Compound & Space group & Case & Method & Remark & Result \\
\hline
zinc-blende silicon carbide & - & V$_{\mathrm{C}}$–V$_{\mathrm{Si}}$ center, 3C polytype, charge +1, spin 3/2, about C3v symmetry, nucleus: Si with 3 C at 1.86 to 1.87 Å, 3.78 Å from the atom with the most spin, mean of 3 alike & PBEsol on HSE06 geometries & a state with opposed spins is lower; not HSE06's ground state & spin-up minus spin-down electron count in the atom's Voronoi cell 0.018 electrons \\
c-silicon & - & Os$_{\mathrm{i}}$, charge -1, spin 1/2, about D2d symmetry, nucleus: Si with 4 Si at 2.35 to 2.36 Å, 4.49 Å from the atom with the most spin, mean of 8 alike & hybrid DFT (HSE06) & - & spin-up minus spin-down electron count in the atom's Voronoi cell 0.011 electrons; l = 0 projected spin population in the atom's PAW sphere 0.003 electrons; integrated p spin density inside the atomic PAW sphere 0.004 electrons \\
baddeleyite-type hafnia & - & Ta$_{\mathrm{i}}$, charge -2, spin 1/2, about C1 symmetry, nucleus: O with 4 Hf at 2.15 to 2.27 Å and 1 Ta at 2.22 Å, 2.22 Å from the atom with the most spin & r2SCAN on HSE06 geometries & this charge is never the stable one & spin-up minus spin-down electron count in the atom's Voronoi cell 0.035 electrons \\
α-quartz silicon dioxide & No. 154 & P$_{\mathrm{Si}}$–V$_{\mathrm{Si}}$ center, charge 0, spin 1/2, about C1 symmetry, nucleus: P with 4 O at 1.45 to 1.58 Å, part of the defect, 3.87 Å from the atom with the most spin & r2SCAN on HSE06 geometries & - & spin-up minus spin-down electron count in the atom's Voronoi cell 0.000 electrons \\
beta-silicon nitride & - & O$_{\mathrm{i}}$, charge +1, spin 1/2, about C1 symmetry, nucleus: Si with 4 N at 1.69 to 1.80 Å, 1.8 Å from the atom with the most spin, the lower in isotropic coupling's size of 2 such & hybrid DFT (HSE06) & - & spin-up minus spin-down electron count in the atom's Voronoi cell 0.005 electrons; l = 0 projected spin population in the atom's PAW sphere -0.002 electrons; integrated p spin density inside the atomic PAW sphere -0.005 electrons; N$_{d}$↑ − N$_{d}$↓ in the atom's PAW sphere 0.005 electrons \\